A nanosheet of MnCdCl4 was studied in HSE, where its E_vac − E_VBM equals 7.83 eV. MnGeO4 (Cmmm) (+2% biaxial strain in the (001) plane) was studied in PBEsol+U, where its magnetization M equals 0.00 Bohr magnetons per atom. Within GGA-PBEsol, hexagonal YIn3Si2 (P6/mmm) is found to have a volume per atom of 23.0 Å³ per atom. rhombohedral Ca2P (R-3m) (-0.5% biaxial strain in the (0001) plane) was studied in r2SCAN+D3(BJ), where its electronic DOS in a window of about ±0.2 eV centered on the Fermi energy equals 0.495 states/eV per atom, its mean Fermi speed equals 3.581 10⁵ m/s, its E_strained − E_unstrained equals 0.460 meV per atom and its mean in-plane normal stress in the tension-positive convention equals -0.394 GPa. orthorhombic SnHgSeTe (Pmm2) was studied in GGA-PBEsol, where its volume per atom equals 27.4 Å³ per atom. pyrite-type RuO2 was studied in LAK (remark: doubtful: it includes the strain energy of another functional's geometry), where its energy relative to the rutile phase equals 92.67 meV per atom. A nanosheet of Pt3TeSSe4 was studied in GFN1-xTB (tight binding), where its calculated lowest direct band-gap energy E_dir equals 0.881 eV. Within r2SCAN+D3(BJ), rhombohedral ordered In0.75Al0.25N (R3m) (-2% biaxial strain in the (10-10) plane) is found to have a calculated band gap of 0.48 eV.